Simulation summary

Task: estimate the r2SCAN+rVV10 result for the (001) face of Ta9S in P4/mmm, tetragonal.
Answer: surface energy σ 0.32 J/m²

Task: estimate the r2SCAN+U+rVV10 result for the (010) surface of Cu3Ta2O8 in P-1.
Answer: surface energy σ 1.18 J/m²

Q: What does r2SCAN give for the (10-1) face of Mg15BeO16 in Cm, monoclinic?
A: The surface energy σ is 1.11 J/m².

Task: estimate the r2SCAN result for the (10-1) face of Y2Co2BeSi in C2/m, monoclinic.
Answer: surface energy σ 1.28 J/m²

Q: What does r2SCAN give for the (10-11) surface of Sc2TeO6 in P321 (remark: may be polar)?
A: The surface energy σ is 1.35 J/m².

Task: estimate the r2SCAN result for the (011) face of KCuZrS3 in Cmcm, orthorhombic.
Answer: surface energy σ 0.47 J/m²

Q: What does r2SCAN give for the (10-1) face of Bi3GeVMoO12 in P2, monoclinic?
A: The surface energy σ is 0.82 J/m².

Task: estimate the r2SCAN result for the (11-22) surface of Y6Zr3NbSn6 in P312.
Answer: surface energy σ 1.31 J/m²

Task: estimate the r2SCAN result for the (110) surface of Ti5Si4 in P41212.
Answer: surface energy σ 2.04 J/m²

Task: estimate the r2SCAN result for the (011) surface of Zr2Fe3Ni in P1.
Answer: surface energy σ 2.25 J/m²

Task: estimate the r2SCAN result for the (103) surface of BaAuH in P4/nmm.
Answer: surface energy σ 0.45 J/m²

Task: estimate the PBEsol result for the (101) surface of Li4Ta3W4Re3N16 in Amm2 (remark: may be polar).
Answer: surface energy σ 2.35 J/m²